[r2SCAN meta-GGA] rutile TiO2 (space group P42/mnm): depth of the self-trapped electron's level = 0.72 eV, electron self-trapping energy = 0.10 eV, self-trapping energy of an electron on a metal or metalloid = 0.10 eV
[r2SCAN meta-GGA] NbTiSbO6 (space group P-1): depth of the self-trapped electron's level = 0.72 eV, electron self-trapping energy = 0.28 eV
[r2SCAN meta-GGA] Na2SnSe2O8 (space group R-3m): depth of the self-trapped electron's level = 3.55 eV, electron self-trapping energy = 1.70 eV
[r2SCAN meta-GGA] wolframite NbInO4: depth of the self-trapped electron's level = 0.78 eV, electron self-trapping energy = 0.20 eV, depth of the level of an electron self-trapped on Nb = 0.78 eV
[r2SCAN meta-GGA] HfCa2O4 (space group Pbam): depth of the self-trapped electron's level = 0.79 eV, electron self-trapping energy = 0.07 eV, self-trapping energy of an electron on a metal or metalloid = 0.07 eV
[r2SCAN meta-GGA] betaII-VLi3O4: depth of the self-trapped electron's level = 1.97 eV, electron self-trapping energy = 0.93 eV
[r2SCAN meta-GGA] NbBO4 (space group I41/amd): depth of the self-trapped electron's level = 0.58 eV, electron self-trapping energy = 0.18 eV, depth of the level of an electron self-trapped on Nb = 0.58 eV
[r2SCAN meta-GGA] TiNaKO3 (space group C2/c): depth of the self-trapped electron's level = 1.94 eV, electron self-trapping energy = 0.82 eV, self-trapping energy of an electron on a metal or metalloid = 0.82 eV